Task: estimate the r2SCAN on HSE06 geometries result for the Lu_Hf-Ti_Hf complex in baddeleyite-type hafnia (charge +2, spin 3/2, about C1 symmetry, nucleus: Hf with 7 O at 2.03 to 2.29 Å, 2.29 Å from the atom with the most spin) (remark: hardly checked against measurements for such a metal; the isotropic part lacks core polarization).
Answer: isotropic hyperfine coupling constant of ¹⁷⁷Hf -10.1 MHz and ¹⁷⁷Hf dipolar HFC A_dip (A∥ = A_iso + 2A_dip) -0.10 MHz